r2SCAN gives an O atom (bonded to 2 In and 2 Zn; 2.66 Å from the defect) at interstitial H (charge -1; as a hydroxyl; nearest metals Zn at 2.2 Å, Zn at 2.5 Å, Zn at 2.6 Å, In at 2.8 Å and In at 2.9 Å) in amorphous In-Zn mixed oxide with a molar In-to-Zn ratio of 1:2 (remark: not checked against measurements; a learned potential made the glass; it may ionize in a larger cell; metals trap two of the electrons, and in HSE06 such forms are almost never as stable as charge +1; without the cell's charged background, about 0.2 eV higher per unit of positive charge; with the core hole its sign may differ) an O 1s XPS binding energy shift (initial-state approximation) referenced to the mean of all O sites in the defect-free film of 0.20 eV and an initial-state O 1s core-level shift (CLS) from the same atom's binding energy in the pristine structure of -0.14 eV.
LAK on r2SCAN geometries gives an In atom (bonded to 5 O; 2.55 Å from the defect) at an O vacancy holding one H (charge +1; as H on metal; the missing O was bonded to 1 In and 2 Ga; nearest metals Ga at 1.7 Å, Ga at 2.1 Å, In at 2.5 Å, Ga at 3.0 Å and Zn at 3.6 Å) in amorphous mixed oxide of indium, gallium and zinc in the atomic proportions 3:2:1 (remark: such values missed their lab check, which had only other elements; a learned potential made the glass) a C_Q (e²qQ/h) of ¹¹⁵In of 134 MHz.
r2SCAN predicts that an intact Ga-O bond near the interface of amorphous SiO2 on (-201) β-Ga2O3 (0.0 Å into the β-Ga2O3 from interface 1, total charge 0, reaction: Ga-O + HCl → Ga-Cl + H-O) (remark: one path at one site in one model; the bonds that change differ from those named; not checked against measurements) has a ΔEIS vs. neutral site + HCl(g) of 0.40 eV, a transition-state energy, ETS, with the bare neutral site and HCl in the gas phase as the energy zero of 1.81 eV and an EFS relative to neutral site + HCl(g) of 0.22 eV.
LAK on r2SCAN geometries predicts that GaAs (F-43m) with Hf on 1.56% of the Ga sites (3.4×10²⁰ cm⁻³) (periodic array of neutral dopants, at the undoped r2SCAN lattice, no spin-orbit coupling) (remark: not checked against measurements) has a total spin moment per impurity of 0.95 Bohr magnetons, a Hf magnetic moment of 0.44 Bohr magnetons and a magnetic moment on the ligands of Hf of -0.05 Bohr magnetons.
r2SCAN+rVV10 predicts that the band of the O-H stretch of OH bonded to Hf and Si (one mode per cell) at the reacting site after the step O-Hf(OMe)3* + H2O → O-Hf(OH)(OMe)2* + MeOH (earlier: Hf(OMe)4 monomer binds at O-H and loses OMe as MeOH) on OH-terminated α-cristobalite SiO2(101) with 4.9 single Si-OH groups per nm² (1.6 nm² cell) (remark: such values missed their lab check in r2SCAN+rVV10; the product may have lower forms) has a harm. freq. of 3695 cm-1, an anharmonic vibrational frequency in the Morse approximation of 3504 cm-1 and a ν̃_harm with H replaced by ²H of 2690 cm-1.
harmonic transition-state theory on RPBE//rev-vdW-DF2 gives the reaction Co(CH3CH(CH2)CH3)(tmeda)Cl* → Co(tmeda)Cl* + CH3CH(CH2)CH3* on Al/Co-terminated CoAl(110) (tmeda: tetramethylethylenediamine) (remark: a bond is so stretched that an adsorbate may be little more than its pieces; no saddle was found on the path; further bonds break past the saddle) a log10 k_fwd (s⁻¹) at 200 °C of 9.8, a log10 k_fwd (s⁻¹) at 300 °C of 10.4 and a log10 k_fwd (s⁻¹) at 400 °C of 10.9.
r2SCAN ΔSCF on r2SCAN+rVV10 geometries predicts that a Ge atom (bonded to 4 H) of intact adsorbed GeH4 on fluorinated (001) surface of monoclinic HfO2 with a bridging F coverage of 7.6 nm⁻² (coverage 0.95 per nm²) (remark: not checked against measurements; one of several forms of this termination; the surface is metastable, as it has a lower form; a 3p hole stands in for the 3d one) has a Ge 3d5/2 core-level shift with respect to Ge bound to 4 H atoms in gaseous GeH4 of -0.25 eV, an initial-state contribution to the germanium 3d5/2 chemical shift from germanium with 4 bonded hydrogen neighbours in GeH4 vapour of 1.03 eV and a screening contribution to the Ge 3d5/2 binding energy shift with respect to Ge bound to 4 H atoms in gaseous GeH4 of -1.28 eV.
r2SCAN gives a Zn atom (bonded to 4 O at 1.94 to 2.17 Å) in amorphous mixed oxide of indium, gallium and zinc in the atomic proportions 1:4:1 (defect-free, quenched sample 4) (remark: such values missed their lab check; a learned potential made the glass) a ⁶⁷Zn quadrupole coupling constant (C_Q) of 20.8 MHz and an electric field gradient asymmetry parameter of 0.65.
ωB97M-V/C-PCM//B3LYP-D4 gives the aqueous SiF3-OSiH3 + OH⁻ reaction (Si–O cleavage, SiO2 cluster model) (2 further explicit waters, etchant at 1 mol/L, an alternative to the lowest path found, associative path) (remark: this method missed its lab check; rough, as a constrained structure stands in for a saddle) a ΔG‡ at 25 °C (maximum rise in G from the reactants or any prior minimum) of 79.7 kJ/mol.
HSE06 on r2SCAN geometries predicts that an In atom (bonded to 6 O at 2.08 to 2.37 Å) in amorphous mixed oxide of indium, gallium and zinc in the atomic proportions 1:2:1 (defect-free, quenched sample 8) (remark: such values missed their lab check, which had only other elements; a learned potential made the glass) has a C_Q (e²qQ/h) of ¹¹⁵In of 211 MHz.
r2SCAN gives the Ti-O pair (Ti on Ru's site and interstitial O) in Ru (P63/mmc) (96-site supercell) a Ti–O distance in the lowest-energy configuration found of 1.83 Å.
LDA + Kubo-Greenwood on PBEsol geometries predicts that randomly placed Re atoms on Mo sites in Mo (Im-3m) (6.0 per 100 lattice sites, atoms at rest, averaged over directions) (remark: spin-orbit coupling, which is left out, would probably raise it) has a residual (zero-temperature) resistivity of 1.2 μΩ·cm and a residual electrical resistivity normalized by defect concentration of 0.20 μΩ cm per % of sites.
DD-RSH-CAM gives a strontium substitutional on hafnium in HfZrO4 (P2_1) (an ordered alloy) a dNN(Sr–O) at q = 0 of 2.33 Å, a Sr displacement from the ideal lattice site, charge state 0 of 0.24 Å, a dNN(Sr–O) at q = -2 of 2.25 Å and a Sr displacement from the ideal lattice site, charge state -2 of 0.11 Å.
r2SCAN predicts that a substitutional tellurium impurity next to a carbon interstitial defect in Si (net spin 0 μB at charge +2 and 1 μB at charge +1) has a mass-weighted lattice relaxation ΔQ between the +2 and +1 charge states of 6.02 amu^½ Å and a maximum atomic displacement between charge states +2 and +1 of 0.59 Å.
RPBE//r2SCAN+rVV10 gives the removal of one surface atom as CBr4(g) on 7.5 Br/nm² adsorbed on the initially bare 4H-SiC (11-20) surface (1.07 nm² cell) (remark: not checked against measurements; an upper bound) a removal energy of the most easily removed site found, with surface species providing any ligands of 4.80 eV.
rev-vdW-DF2 gives a 6-atom Rh cluster on clean h-La2O3(0001) (unreacted with the surface) (remark: the same calculation in r2SCAN+rVV10 missed its lab check) an energy difference between heaped or upright and flat-lying structures (former minus latter) of -1.24 eV.
rev-vdW-DF2 gives an ordered monolayer of the carboxylic acid C12H25NO2 (R-COOH → RCOO* + ½ H2, R = 11-aminoundecyl) on bare Pt(111) (4.28 molecules per nm², 2 per cell) (remark: this kind of calculation missed its lab check; such changes were mostly too negative) a work function shift ΔΦ on coating of -2.72 eV.
ωB97M-V//ωB97X-D3(BJ) gives the gas-phase dissociative ionization e⁻ + ZrH(iPr)3 → ZrH(iPr)2⁺ (rearranged) + iPr + 2 e⁻ (remark: not checked against measurements) a minimum energy thermochemically required for the reaction at 0 K of 7.95 eV.
r2SCAN ΔSCF on r2SCAN+rVV10 geometries gives an F atom (in F4W; bonded to W) of the adsorbed product of the step O-H* + O-WF5* → (O)2WF4* + HF (earlier: WF6 binds at O-H and loses F as HF) on a-InGaZnO4 with OH coverage of 6.9 nm⁻² (coverage 0.86 per nm²) (remark: not checked against measurements; one small patch, and a learned potential made the glass; the surface is metastable, as it has a lower form; the product may have lower forms; less sure, as electrons probably drifted into a level that the hole pulls down) a chemical shift ΔEb of the fluorine 1s binding energy relative to fluorine bonded to tungsten in WF6 vapour of -2.82 eV and a final-state contribution to the F 1s core-level shift relative to F bonded to W in gas-phase WF6 of -1.20 eV.
PBEsol on r2SCAN geometries gives vacancy-mediated gallium diffusion in cubic HfN (Fm-3m) (on Hf's site, paired with a vacancy of Hf) (remark: not checked against measurements; activation energies built on it missed their lab check) a migration barrier in all three dimensions of 3.74 eV and an E_saddle,max (solute hops) − E_min (solute–vacancy pair) of 1.07 eV.
RPBE on r2SCAN+rVV10 geometries gives a shorted capacitor of wurtzite Al0.67Sc0.33N (0001) between Ti-ended TiN(111) electrodes (8 cation planes thick, ordered alloy with zigzag chains of the rarer cation, rock-salt TiN strained to fit the film, abrupt single-domain model, with Al in place of all the outermost cations at its top interface, polarized away from the top interface) (remark: not checked against measurements; the electrode is strained by up to 5.6%) an internal electric field along the film normal (positive along the polarization) of 6.0 MV/cm.
r2SCAN on r2SCAN+rVV10 geometries gives an O atom (bonded to H and O, and to Ti of the surface) of intact adsorbed H2O2 on anatase TiO2(001) hydroxylated to 4.7 terminal OH groups/nm² (coverage 0.78 per nm²) (remark: the real surface's full reconstruction is left out; less sure, as electrons probably drifted into a level that the hole pulls down) a net Bader charge of the core-ionized oxygen atom, core-hole charge included of -0.43 e and a Bader electron gain ΔN of the adsorbate in response to core ionization (overestimates the transferred charge) of 0.25.
HSE06 on r2SCAN geometries gives a Zn atom (bonded to 4 O; 4.00 Å from the defect) at an O vacancy holding one H (charge -1; as H on metal; the missing O was bonded to 4 Zn; nearest metals Zn at 1.9 Å, Zn at 2.0 Å, Zn at 2.1 Å, Zn at 2.2 Å and Zn at 3.4 Å) in amorphous Ga-Zn mixed oxide with a molar Ga-to-Zn ratio of 1:5 (remark: such values missed their lab check; a learned potential made the glass; it may ionize in a larger cell; metals trap two of the electrons, and in HSE06 such forms are almost never as stable as charge +1) a ⁶⁷Zn quadrupole coupling constant (C_Q) of -23.5 MHz.
binary-encounter-Bethe (BEB) theory on Hartree-Fock orbitals with an ωB97M-V threshold predicts that gaseous TiCl3(OEt) (name: trichloro(ethoxo)titanium) (remark: not checked against measurements) has a Maxwellian electron-impact ionization rate coefficient at Te = 2 eV of 2.3e-16 m³/s.
PBEsol gives the Mo adatom on Al-terminated C2/m Al8Mo3(201) (ideal cut, cell with β = 101°) (remark: not checked against measurements; its lowest form is Mo on Al's site plus Al adatom; may not be converged with the cell's size; uses lower magnetic states in which it wasn't relaxed; another, rearranged cut of this plane is lower; this ideal face wouldn't be stable in equilibrium) an effective energy of formation at 300 °C with respect to the bulk stoichiometric crystal of 0.66 eV.
rev-vdW-DF2 gives SiBr3CH3 adsorbed on the Si-terminated Mo5Si3(110) surface (remark: this method missed its lab check; an adsorbed state has a lower form, perhaps behind a barrier) a surface binding energy of the adsorbate, Eb (negative if bound) of -0.49 eV and a reaction energy of formation from gaseous CH4, SiH4, HBr and H2 of -2.73 eV.
HSE06 on r2SCAN+rVV10 geometries predicts that the polar Pca2₁ phase of Hf0.75Zr0.25O2 with 6.25 cat.% Si (stress-free, one quasi-random Hf23Zr7Si2O64 cell, lowest unconstrained path found for polarization reversal in 32 formula units) (remark: not checked against measurements; the path passes a structure below both polar states) has an energy barrier for polarization reversal of 2.9 meV per formula unit.
r2SCAN gives a zinc substitutional on rhodium in cubic RhAl (Pm-3m) (remark: not checked against measurements) a Zn impurity formation energy, referenced to bulk Zn and bulk Rh of 2.81 eV.
r2SCAN+rVV10 gives a C atom (bonded to 3 H and C; one of 2 alike) of intact adsorbed ZnEt2 on MgO with a hydroxylated (111) face carrying bridging OH at an areal density of 13.1 nm⁻² (coverage 1.09 per nm²) a distance from C to its nearest bonded H neighbour of 1.09 Å, a maximum C–H bond length of 1.10 Å, a carbon–carbon bond length of 1.53 Å and a height z (z = 0 at the top heavy atom of the adsorbate-free surface) of 4.3 Å.
HSE06+rVV10 on r2SCAN+rVV10 geometries gives one In atom on free-standing pristine monolayer 1H-MoS2, at 4% biaxial tension (remark: not checked against measurements) a barrier to cross the sheet from its landing position of 4.11 eV.
PW6B95-D3(BJ)//ωB97X-D3(BJ) gives the gas-phase ligand-exchange reaction SiHCl3 + GeH4 → SiH2Cl2 + GeH3Cl (remark: not checked against measurements) a ΔH_rxn at 298 K of 27.0 kJ/mol.
TASK on r2SCAN geometries gives Te-site-doped CdTe (F-43m) with 4.5×10²⁰ P atoms per cm³ (3.12% of that sublattice) (periodic array of neutral dopants, at the undoped r2SCAN+rVV10 lattice, no spin-orbit coupling) (remark: not checked against measurements) a ΔE_VBM (doped minus undoped, host cores aligned) of 0.055 eV, a band-unfolding weight of the VBM state of 97 %, a fraction of the valence band edge state on phosphorus of 4.1 %, an energy shift of the bottom of the conduction band on doping, with the cores of the host atoms lined up of 0.024 eV, a Bloch spectral weight of the CB edge of 100 % and a P contribution to the conduction band minimum of 1.6 %.